First-principles data

## MnSe in #166, +2% equibiaxial strain in (11-20), other strain components zero
PBEsol results
magnetic moment: 0.00 μB/atom

## CaCu5-type ThNi5, +1.5% equibiaxial strain in (0001), other strain components zero
LDA results
magnetic moment: 0.11 μB/atom